Calculated properties

r²SCAN predicts that MgZnO₂ (Pmc21) with 6.25% of the O sites occupied by H (2.6×10²¹ cm⁻³) (ordered alloy, periodic array of neutral dopants, site beside 2 Mg and 2 Zn, at the undoped r2SCAN lattice, site symmetry m, no spin-orbit coupling) (remark: not checked against measurements; another form is close in energy, and other methods may prefer it) has a valence band edge shift due to doping (lowest split component) of -0.532 eV, a spectral weight in the lowest-energy level arising from valence band edge splitting of 9 %, a doping-induced shift of the second-lowest sublevel of the split valence band edge of -0.097 eV, a VBM spectral weight (second split component from the bottom) of 71 %, a doping shift of the third-lowest level of the split valence-band edge of 4.878 eV and a third-lowest split VB-edge level spectral weight of 7 %.
rev-vdW-DF2 predicts that the band of the bend of OH bonded to two Hf (mixed with the symmetric Hf-O stretch of OH bonded to two Hf; the 5th highest in wavenumber of 5 such; 2 modes per cell) at the reacting site before the step O-H* + MoO2Cl2 → O-MoO2Cl* + HCl on amorphous HfO2 with 6.7 OH per nm² (1.2 nm² cell) (remark: such values missed their lab check in r2SCAN+rVV10; one small patch, and a learned potential made the glass; less sure, as it couples to atoms that were held) has a harmonic freq. (intensity-weighted avg.) of 445 cm⁻¹.
RPBE ΔSCF on r2SCAN+rVV10 geometries gives a C atom (bonded to H, 2 C and Ru, and to Mo of the surface) of intact adsorbed RuCp2 on clean Mo(110) (θ = 0.89 nm⁻²) (remark: not checked against measurements; partly dissociated, with a bond stretched by over 18%) a C 1s core-level shift relative to C bonded to H, 2 C and Ru in gas-phase RuCp2 (adsorbate-free surface's work function added) of -1.17 eV.
RPBE//r2SCAN+rVV10 gives the reaction O-H* + SiH2Cl2 → O-SiH2Cl* + HCl (first ligand exchange) on hydroxylated anatase TiO2(001), with 4.7 terminal OH per nm² (1.28 nm² cell) (remark: not checked against measurements; a more strongly bound state lies off this path) a pre-reaction adsorption energy, negative when bound of 0.21 eV.
optB88-vdW//rev-vdW-DF2 gives Ir(EtCp)(cod) adsorbed on Ir(111) precovered with 5.6 CO per nm² (1.61 nm² cell, cod: 1,5-cyclooctadiene) (remark: the same calculation in rev-vdW-DF2 missed its lab check on clean surfaces) a ΔE_ads (negative for stable adsorption) of -1.66 eV and a ΔE_ads relative to the clean surface (positive = weaker adsorption) of -0.20 eV.
r2SCAN with semicore states gives a Ga atom (bonded to 4 O at 1.80 to 1.90 Å) in gallium zinc oxide (amorphous, 5 Ga per 1 Zn) (non-defective cell, melt-quench realization 6) (remark: such values missed their lab check; a learned potential made the glass; the sign means little, as η is near 1) a C_Q(⁷¹Ga) of -12.9 MHz.
DLPNO-CCSD(T)/CBS//B3LYP-D4 plus ωB97M-V/SMD solvation gives HF-induced splitting of Ga(OH)₂(H₂O)-PH₂ (GaP model cluster) at its Ga–P bond under aqueous conditions (1 further explicit water, etchant at 1 M, pathway in which the metal is attacked first by the new group) (remark: this method missed its lab check; includes the metal's uptake of water; the metal may hold too few waters) a second-intermediate free energy referenced to the free reactants (bond not yet broken, entering group other than water bonded to the metal, 25 °C) of -0.4 kJ mol⁻¹ and a Gibbs free energy of the product complex relative to the separated reactants at 25 °C of -12.5 kJ mol⁻¹.
DFT-LDA gives polar orthorhombic (Pca21) ZrO₂ with In on 6.25% of the cation sites and compensating vacancies on 1.56% of the O sites ((111) thin film, in-plane biaxial strain +2%, one Zr₃₀In₂O₆₃ quasirandom supercell, homogeneous ferroelectric switching along the polar/spacer layer-exchange path) (remark: not checked against measurements) a ΔEsw (switching barrier) of 24.4 meV per formula unit, a relative energy of the reversed state (initial state = 0, dopants not redistributed) of 8.2 meV per formula unit and a c-axis spontaneous polarization, half the polarization change on switching of 47.2 μC/cm².
r2SCAN on r2SCAN+rVV10 geometries predicts that a C atom (in C8H24N4Ta; bonded to 3 H and N; one of 8 alike) of the adsorbed product of the step Ta(NMe2)5 → Ta(NMe2)4* + NMe2* on clean W(110) (θ = 0.88 nm⁻²) (remark: the product may have lower forms) has a Bader atomic charge q(C) in the electronic ground state of 0.28 e, a q_Bader(C) with the core hole (hole charge included) of -0.81 e, an adsorbate's uptake of Bader electrons in response to core ionisation (overstates the charge transfer) of 0.69 and a difference between the highest and lowest initial-state C 1s shifts of like atoms of 0.33 eV.
r2SCAN with half a core hole gives an O atom (of a hydroxyl; neighbours Zn at 2.06 Å (which has 4 O), In at 2.23 Å (5 O), In at 2.42 Å (6 O); H at 0.978 Å; 0.98 Å from the defect) at interstitial H (charge +1; as a hydroxyl; nearest metals Zn at 2.5 Å, In at 2.7 Å, In at 2.8 Å, In at 3.2 Å and In at 3.2 Å) in a-In–Ga–Zn–O with cation ratio In:Ga:Zn = 2:1:1 (1 eV broadening, energies calibrated against the measured ZnO peak) (remark: not checked against measurements; a learned potential made the glass) an O K-edge absorption cross section at the 1st of 2 peaks of 1.29 Mb and a X-ray absorption cross-section σ at the 2nd of 2 O K-edge peaks of 0.50 Mb.
DD-r2SCAN gives Co at the Ge position (Co(Ge)) in argutite (GeO₂) (M_tot = 0 μ_B at q = -1, M_tot = 1 μ_B at q = -2, metastable state at q = -2) (remark: a lower electronic state was found; such values missed their lab check) an energy released on relaxing charge state -1 from the equilibrium geometry of charge state -2 to its own of 1.22 eV, a S (q = -1, from the q = -2 geometry) of 17, a 1D effective phonon energy ħΩ, charge -1, -1/-2 CCD of 69 meV, an energy released on relaxing charge state -2 from the equilibrium geometry of charge state -1 to its own of 1.22 eV, a S (q = -2, from the q = -1 geometry) of 17 and a 1D effective phonon energy ħΩ, charge -2, -1/-2 CCD of 65 meV.
HSE predicts that an H interstitial near where Si₃N₄ meets the (11̄00) face of GaN (0.0 Å from interface 2 on the GaN side, binds 1 N when charged +1 and 1 Si when charged -1) (remark: one site in one model; the defect moves or rebonds away from this site; the H stays a proton, with its electrons on the stack's own atoms) has a spin-only total magnetic moment of the supercell, charge state 0 of 1 Bohr magnetons, a closest-neighbor bond length of the H atom, to N, charge state 0 of 1.024 Å, a net atomic charge on the H atom from IAO population analysis, charge state 0 of 0.29 e and a maximum Hirshfeld spin moment on a single atom (Ga), charge state 0 of 0.40 Bohr magnetons.
ωB97M-V//r2SCAN+rVV10 predicts that the ligand transfer Cl* + Hacac → acac* + HCl, which hands acac to a top Zn atom (originally bonded to 4 Cl) on exposed (100) plane of delta-phase ZnCl₂ (1.82 nm² supercell) (remark: r2SCAN+rVV10 missed its lab check on barriers; a lower path may exist) has a forward activation barrier starting from the adsorbed reactant of 1.58 eV, a transition state energy with respect to the separated reactants of 0.76 eV and a backward barrier from the adsorbed product state of 0.38 eV.
LAK on r2SCAN geometries predicts that a Ga atom (bonded to 5 O; 3.47 Å from the defect) at interstitial H (charge -1; as a hydroxyl; nearest metals Zn at 2.3 Å, Ga at 2.3 Å, In at 2.5 Å, Ga at 2.8 Å and Ga at 3.0 Å) in a-In–Ga–Zn–O with cation ratio In:Ga:Zn = 1:4:1 (remark: such values missed their lab check; a learned potential made the glass; metals trap two of the electrons, and in HSE06 such forms are almost never as stable as charge +1) has a C_Q(⁷¹Ga) of 9.4 MHz.
optB86b-vdW on r2SCAN geometries gives Cd at the N position (Cd(N)) in N₃Nb₄ (I4/mmm, #139) (lowest-energy inequivalent site) (remark: not checked against measurements) a dissolution energy of Cd with bulk Cd and N₂ as reference states of 9.49 eV.
RPBE on rescaled r2SCAN geometries predicts that He trapped at a vacancy of Ti in TiC (Fm-3m) (remark: not checked against measurements; the lone vacancy reconstructs, with host C displaced off the lattice sites) has a log₁₀ cv for 50% He trapping at 100 °C (cv in vacancies per host atom) of -37.9, a log₁₀ cv for 50% He trapping at 400 °C (cv in vacancies per host atom) of -20.8 and a log₁₀ cv for 50% He trapping at 800 °C (cv in vacancies per host atom) of -12.9.
LAK predicts that C replacing N in the TiN(001)/m-HfO₂(010)/TiN(001) stack with 7.5 additional O per square nanometre (topmost electrode plane facing the oxide at interface 1, 5 Ti ligands, Ns = 9.4×10¹³ cm⁻²) (remark: one site in one model) has a Bader partial charge of C of -1.75 e.
r²SCAN gives Li at the In position (Li(In)) in Al₃As₄In (P4̄3m, #215) (alloy with an ordered atomic arrangement) a QTAIM charge of the Li atom with the defect in the -1 charge state of 0.86 e and a QTAIM charge of the Li atom with the defect in the -2 charge state of 0.85 e.
r2SCAN+rVV10//rev-vdW-DF2 predicts that the reaction Si2Cl6* → SiCl2SiCl3* + Cl* on Si-terminated PtSi(011) (axes b < a < c) precovered with 5.1 F per nm² (1.58 nm² cell) (remark: the same calculation in rev-vdW-DF2 missed its lab check on clean surfaces' barriers; the layer rearranges into a higher form than its reference, and a lower one may exist) has an activation energy from the adsorbed reactant of 3.03 eV, an ETS − E(gas-phase reactant) of 2.51 eV and a change in apparent activation energy relative to the clean surface, both measured from the gas phase of 2.69 eV.
transition-state theory on HSE06-D3(BJ)//r2SCAN+rVV10 gives the reaction Si-H* + InMe3 → Si-InMe2* + CH4 (ligand exchange on a hydrogen-ended surface) on 4H-SiC(0001), with one H on each top Si atom (0.98 nm² cell) (remark: not checked against measurements; on the hexagonally stacked one of this polytype's two terraces) a decadic logarithm of the unimolecular rate constant (s⁻¹) for reaction of the adsorbed complex at 300 °C of -2.6 and a decadic logarithm of the unimolecular rate constant (s⁻¹) for reaction of the adsorbed complex at 400 °C of -0.4.
HSE06 ΔSCF on r2SCAN+rVV10 geometries gives a surface O atom (bonded to 2 Al, and to Sb of the adsorbate; accepting an H bond from O; 0.1 Å above the adsorbate-free surface's top heavy atom) beside the adsorbed product of the step O-H* + Sb(NMe2)3 → O-Sb(NMe2)2* + HNMe2 on hydroxylated alpha-phase Al₂O₃ (0001) with 15.3 × 10¹⁴ bridging OH groups per cm² (θ = 0.73 nm⁻²) (remark: its lab check passed, but had no case like this; the product may have lower forms; less sure, as electrons probably drifted into a level that the hole pulls down) an O 1s BE (vs. E_vac of the adsorbate-free surface, one-point calibration to experiment) of 534.36 eV and an O 1s BE shift from the substrate signal of 0.21 eV.
HISS predicts that a-La₂O₃/a-HfO₂ interface with a nearby oxygen vacancy (4-coordinated site (all La) in amorphous La₂O₃, 3.5 Å away from interface 1) (remark: one site in one model; the glass itself may hold the carrier; includes a wider rearrangement of the stack; not converged with the cell's size; the same calculation in HSE06 missed its lab check) has a thermodynamic transition level ε(0/-2) relative to the valence band maximum of amorphous La₂O₃ of 5.02 eV.
r2SCAN+rVV10 gives single Sc atom on freestanding 1T-HfS₂ monolayer with one S vacancy in the top S layer (transition state for permeation through the layer) (remark: the spin state depends on the k-mesh) a Hirshfeld-partitioned spin magnetization on Sc of 0.03 Bohr magnetons and a total magnetisation of 1 Bohr magnetons.
r²SCAN predicts that a single C atom inserted into amorphous Ti₃₅Al₁₅N₅₀ (in one cell, at the most stable site, with nearby atoms Ti 2.04, Al 2.07, Ti 2.13, Ti 2.14, Ti 2.24, Ti 2.25 Å away) (remark: a most stable site has a host atom moved to another place, and a lower one may have been missed; a learned potential made the glass) has a partial charge on carbon from Bader analysis of -2.25 e, a C partial volume (approx.) of 1.8 Å³ and a largest displacement magnitude among host atoms (on N) of 2.59 Å.
HSE gives Ge on Ga's site next to interstitial F in wurtzite GaN (P63mc) (charge +1, spin 1/2, about C1 symmetry, nucleus: F with 1 Ga at 1.87 Å, part of the defect, 2.15 Å from the atom with the most spin) (remark: this charge is never the stable one; in a test radical the isotropic part was over 25% off the all-electron value) a principal value of A(¹⁹F) with the smallest magnitude of 192 MHz, a ¹⁹F principal hyperfine coupling constant (intermediate in magnitude) of 193 MHz, a largest-magnitude ¹⁹F HFC tensor principal component of 590 MHz and an AFC^core(¹⁹F) of -86.5 MHz.
r2SCAN molecular dynamics gives the recoil ejection of SO2 from the surface of monolayer of MoS2, then modified (added O: 11.5 per nm²) (kick along the outward normal to the group SO2 as a whole, which has 2 S-O bonds to the surface and whose S lies 3.55 Å below the highest atom, 1.40 nm² cell at 0 K) (remark: not checked against measurements; may be off, as the trajectory didn't conserve energy well) an estimated outward kinetic energy Ek retained by SO₃ after ejection by a recoil of 2.747 eV of 0.08 eV.
rev-vdW-DF2 gives the reaction HfCp2Cl* → HfCpCl* + (Cp)* on Si-terminated HfSi(210) (axes b < c < a) a breaking Hf-C bond distance at the TS of 2.85 Å, a magnitude of the TS imaginary frequency with the slab atoms held fixed of 74 cm⁻¹, a net Bader charge of the adsorbate at the transition state of -0.23 e and a ΔZPE‡ (forward) of -0.01 eV.
HSE gives Tc at the Ti position (Tc(Ti)) in antiferrodistortive O₃SrTi (charge 0, spin 3/2, about C1 symmetry, nucleus: O with 1 Ti at 1.92 Å, 1 Tc at 1.99 Å and 3 Sr at 2.71 to 2.78 Å, 1.99 Å from the atom with the most spin, mean of 2 alike) (remark: some of the distortion may be the host's own) an a_iso(¹⁷O) of 0.51 MHz, an A_dip(¹⁷O) (A∥ = A_iso + 2A_dip) of 2.10 MHz, a ¹⁷O NQCC of -2.70 MHz, a η_EFG of 0.02, a Voronoi spin population of the atom of 0.086 electrons and a site-projected net spin of p character (PAW sphere) of 0.041 electrons.
r²SCAN predicts that an ordered alloy with P substituting for 1 of 16 Cu atoms in Cu (Fm3̄m, #225) (neutral Cu₁₅P cell with Im-3m symmetry, [110] tension, lateral contraction and shears free to relax) has a length of the most stretched Cu–P bond at 8.8% tensile strain of 2.821 Å and a length of the most stretched Cu–P bond at 10% tensile strain of 2.861 Å.
r²SCAN gives Cu_Al substitutional defect at a 30° Shockley partial with Al core in AlP (F4̄3m, #216) (Burgers vector 1/6⟨112⟩, line along ⟨110⟩, glide plane (111), core structure: glide set, with its core atoms paired along the line, one defect per 15.5 Å of line) (remark: this method missed its lab check in Si) an Eb to the dislocation (Eb > 0 attractive), EF − E_VBM = 1.04 eV of 1.89 eV and an Eb to the dislocation (Eb > 0 attractive), EF − E_VBM = 1.85 eV of 0.40 eV.
PBE0-D3(BJ)/SMD//B3LYP-D4 predicts that SiF₃–OSiH₃ + H2O (aqueous Si–O cleavage, SiO₂ cluster model) (etchant at 1 mol/L, no additional explicit waters, associative path) (remark: this method missed its lab check) has a Gibbs free energy of activation ΔG‡ at 25 °C for the greatest climb from the reactants or any previously reached minimum of 108.1 kJ mol⁻¹ and a log₁₀(k_TST/s⁻¹) per bond (pure H₂O, 25 °C) of -6.2.
harmonic transition-state theory on r2SCAN+rVV10//rev-vdW-DF2 predicts that the reaction Rh(acac)(CO)2* → Rh(acac)(CO)* + CO* on Rh(211) precovered with 7.3 CO per nm² (1.78 nm² cell, acac: acetylacetonate) (remark: the same calculation in rev-vdW-DF2 missed its lab check on clean surfaces' barriers; the slab's lower magnetic state isn't used; may be too fast, as any rise to the separated fragments isn't counted) has a lg(k_fwd/s⁻¹) at 200 °C of 10.9, a lg(k_fwd/s⁻¹) at 300 °C of 11.3, a lg(k_fwd/s⁻¹) at 400 °C of 11.5 and a log10 of the reactive sticking coefficient at 300 °C, neglecting site blocking by the layer of 0.0.